At the r2SCAN meta-GGA level, TaRu2Rh (P4/mmm) shows a nearest neighbours (Ru–Ru) of 2.73 Å and a nearest neighbours (Ta–Rh) of 2.73 Å. According to r2SCAN+rVV10, C$_{16}$H$_{30}$Si$_2$ (P-1, #2) has a nearest neighbours (C–H) of 1.09 Å, a nearest neighbours (C–C) of 1.31 Å and a nearest neighbours (Si–C) of 1.87 Å. At the r2SCAN+U level, Sr2NiAsO6 (Fm-3m) shows a nearest neighbours (As–O) of 1.82 Å, a nearest neighbours (Ni–O) of 2.04 Å and a nearest neighbours (Sr–O) of 2.74 Å. At the r2SCAN meta-GGA level, AuO$_2$Pb (P-1, #2) shows a nearest neighbours (Au–O) of 2.01 Å and a nearest neighbours (Pb–O) of 2.28 Å. At the r2SCAN meta-GGA level, AlPt$_2$RhZn$_2$Zr$_3$ (Amm2, #38) shows a nearest neighbours (Rh–Al) of 2.49 Å, a nearest neighbours (Rh–Zn) of 2.60 Å, a nearest neighbours (Pt–Al) of 2.66 Å and a nearest neighbours (Zr–Pt) of 2.80 Å. According to r2SCAN+rVV10, CaH$_4$I$_2$O$_{10}$·4H$_2$O (C2/c, #15) has a nearest neighbours (H–O) of 0.97 Å, a nearest neighbours (I–O) of 1.78 Å and a nearest neighbours (Ca–O) of 2.37 Å. According to r2SCAN meta-GGA, Sr3Pt2Ge4 (C2/m) has a nearest neighbours (Pt–Ge) of 2.46 Å and a nearest neighbours (Sr–Ge) of 3.22 Å. According to r2SCAN meta-GGA, K3In(IO3)6 (P-1) has a nearest neighbours (I–O) of 1.79 Å, a nearest neighbours (In–O) of 2.14 Å and a nearest neighbours (K–O) of 2.69 Å. According to r2SCAN meta-GGA, La$_8$PtZn$_2$ (C2/m, #12) has a nearest neighbours (La–Zn) of 3.03 Å and a nearest neighbours (La–Pt) of 3.04 Å. According to r2SCAN meta-GGA, NbSc$_5$Zn$_4$ (P4/mmm, #123) has a nearest neighbours (Sc–Zn) of 2.87 Å and a nearest neighbours (Sc–Nb) of 3.06 Å. At the r2SCAN meta-GGA level, GeLaNi$_4$ (Cmmm, #65) shows a nearest neighbours (Ni–Ge) of 2.45 Å and a nearest neighbours (La–Ni) of 2.80 Å. According to r2SCAN meta-GGA, Eu$_2$In (Pnma, #62) has a nearest neighbours (Eu–In) of 3.31 Å. According to r2SCAN+rVV10, As$_6$Ce$_2$Sr$_3$U (C2/m, #12) has a nearest neighbours (U–As) of 2.85 Å, a nearest neighbours (Ce–As) of 2.97 Å and a nearest neighbours (Sr–As) of 3.14 Å. At the r2SCAN+rVV10 level, C$_{14}$H$_{18}$Cl$_2$N$_2$Pd (P-1, #2) shows a nearest neighbours (H–C) of 1.08 Å, a nearest neighbours (N–C) of 1.35 Å, a nearest neighbours (N–Pd) of 2.04 Å and a nearest neighbours (Pd–Cl) of 2.33 Å. According to r2SCAN meta-GGA, Co$_2$GaHf$_2$ (P4/mbm, #127) has a nearest neighbours (Co–Co) of 2.35 Å, a nearest neighbours (Hf–Co) of 2.58 Å and a nearest neighbours (Co–Ga) of 2.76 Å. At the r2SCAN meta-GGA level, AuGa$_3$Na (I4mm, #107) shows a nearest neighbours (Au–Ga) of 2.51 Å, a nearest neighbours (Ga–Ga) of 2.61 Å and a nearest neighbours (Na–Au) of 3.16 Å. According to r2SCAN meta-GGA, Ga$_2$Ru$_3$Sc (Cmmm, #65) has a nearest neighbours (Ru–Ga) of 2.57 Å and a nearest neighbours (Sc–Ru) of 2.65 Å. According to r2SCAN+rVV10, C8H6ClF3N2O4 (P-1) has a nearest neighbours (H–N) of 1.03 Å, a nearest neighbours (C–H) of 1.08 Å, a nearest neighbours (C–N) of 1.32 Å, a nearest neighbours (C–F) of 1.33 Å and a nearest neighbours (O–Cl) of 1.44 Å. According to r2SCAN meta-GGA, BaCuGe2 (R-3m) has a nearest neighbours (Cu–Ge) of 2.52 Å and a nearest neighbours (Ba–Ge) of 3.31 Å. According to r2SCAN meta-GGA, NbO$_5$Te (P1, #1) has a nearest neighbours (Nb–O) of 1.79 Å and a nearest neighbours (Te–O) of 1.88 Å. According to r2SCAN meta-GGA, Hf$_2$Rh$_5$Ti (Pbam, #55) has a nearest neighbours (Ti–Rh) of 2.56 Å and a nearest neighbours (Hf–Rh) of 2.69 Å. According to r2SCAN+rVV10, CdCl$_5$HgK (C2/c, #15) has a nearest neighbours (Hg–Cl) of 2.49 Å, a nearest neighbours (Cd–Cl) of 2.55 Å and a nearest neighbours (K–Cl) of 3.09 Å. At the r2SCAN meta-GGA level, Al$_3$Ge$_2$La (P6$_3$/mmc, #194) shows a nearest neighbours (Al–Ge) of 2.60 Å, a nearest neighbours (Al–Al) of 2.88 Å and a nearest neighbours (La–Ge) of 3.26 Å. According to r2SCAN+rVV10, HfK$_2$S$_4$Sn (P2/m, #10) has a nearest neighbours (Hf–S) of 2.54 Å, a nearest neighbours (Sn–S) of 2.82 Å and a nearest neighbours (K–S) of 3.05 Å.